Simulation summary

DFT-PBEsol gives Ni4P2SbAsS4 [P1] (remark: doubtful: it includes the strain energy of another functional's geometry) an enthalpy of mixing ΔH_mix from the P21 end members Ni₂PAsS₂ and Ni₂PSbS₂ of 6.242 meV/atom.